Computed values

With DFT-r2SCAN, we obtain for HfZrPd (I4mm, no. 107) a density of states at the Fermi level of 0.62 per eV per atom.
With r2SCAN+rVV10, we obtain for MnIn2SbSe6 (C2/c, no. 15) a density of states at the Fermi level of 0.30 per eV per atom.
Calculations on Mg2TiIr3 (Cmmm) with DFT-r2SCAN yield a density of states at the Fermi level of 0.27 per eV per atom.
Calculations on Ba4InBi8 (Pmm2, no. 25) with r2SCAN+rVV10 yield a density of states at the Fermi level of 0.36 per eV per atom.
Calculations on ZrZn (Pnma, no. 62) with DFT-r2SCAN yield a density of states at the Fermi level of 0.55 per eV per atom.
With DFT-r2SCAN, we obtain for RhIrPd (P-3m1, no. 164) a density of states at the Fermi level of 1.34 per eV per atom.
Calculations on Y2Ni3Si2 (C2/m, no. 12) with DFT-r2SCAN yield a density of states at the Fermi level of 0.65 per eV per atom.
Calculations on Ag5In2Sn2 (P-1, no. 2) with DFT-r2SCAN yield a density of states at the Fermi level of 0.29 per eV per atom.
Calculations on Ti3Mo2In (P4/mmm, no. 123) with DFT-r2SCAN yield a density of states at the Fermi level of 0.82 per eV per atom.
With r2SCAN+rVV10, we obtain for FeRuS2 (P-4m2, no. 115) a density of states at the Fermi level of 0.080 per eV per atom.
With DFT-r2SCAN, we obtain for Sc5Co4Ru (P4/mmm) a density of states at the Fermi level of 0.32 per eV per atom.
With r2SCAN+rVV10, we obtain for rock salt CdTe a density of states at the Fermi level of 0.42 per eV per atom.
With DFT-r2SCAN, we obtain for TiPd3 (P63/mmc) a density of states at the Fermi level of 0.46 per eV per atom.
Calculations on Ta6MoPd (I4/mmm, no. 139) with DFT-r2SCAN yield a density of states at the Fermi level of 0.50 per eV per atom.
Calculations on MgAg2Ga6 (P6/mmm, no. 191) with DFT-r2SCAN yield a density of states at the Fermi level of 0.35 per eV per atom.
Calculations on Ba2CaAg3Bi4 (P-4m2, no. 115) with r2SCAN+rVV10 yield a density of states at the Fermi level of 0.13 per eV per atom.
Calculations on Ba5Au4In (P4/mmm, no. 123) with DFT-r2SCAN yield a density of states at the Fermi level of 0.79 per eV per atom.
With r2SCAN+rVV10, we obtain for Ba2IrN (I-42d, no. 122) a density of states at the Fermi level of 0.57 per eV per atom.
With DFT-r2SCAN, we obtain for CoPt12Cu3 (P4/mmm, no. 123) a density of states at the Fermi level of 0.80 per eV per atom.
Calculations on V6W2Al (C2/m) with DFT-r2SCAN yield a density of states at the Fermi level of 1.00 per eV per atom.
With DFT-r2SCAN, we obtain for Y5Al4 (P2_1/c, no. 14) a density of states at the Fermi level of 0.76 per eV per atom.
With DFT-r2SCAN, we obtain for Ti2Pd2Au2InAl (P-4m2) a density of states at the Fermi level of 0.52 per eV per atom.
Calculations on rock salt YBi (Fm-3m, no. 225) with r2SCAN+rVV10 yield a density of states at the Fermi level of 0.11 per eV per atom.
Calculations on Hf4Fe2In5 (P2/m) with DFT-r2SCAN yield a density of states at the Fermi level of 0.40 per eV per atom.
With DFT-r2SCAN, we obtain for Nb2VTe4 (C2/m) a density of states at the Fermi level of 0.43 per eV per atom.
With DFT-r2SCAN, we obtain for Sc4IrBi (P2_1/m, no. 11) a density of states at the Fermi level of 0.76 per eV per atom.
Calculations on Tl3Cr2PaS6 (C2/m, no. 12) with DFT-r2SCAN yield a density of states at the Fermi level of 0.36 per eV per atom.
Calculations on LaMnAs2 (P4/nmm, no. 129) with DFT-r2SCAN yield a density of states at the Fermi level of 0.38 per eV per atom.
With DFT-r2SCAN, we obtain for La2AgZn4Si3 (P-4m2) a density of states at the Fermi level of 0.24 per eV per atom.
Calculations on Rh2PdSn4 (R-3m) with DFT-r2SCAN yield a density of states at the Fermi level of 0.38 per eV per atom.
Calculations on ZrTi3 (Cmcm) with DFT-r2SCAN yield a density of states at the Fermi level of 0.87 per eV per atom.
Calculations on CaLa2Pd4As4 (Pmmm, no. 47) with DFT-r2SCAN yield a density of states at the Fermi level of 0.22 per eV per atom.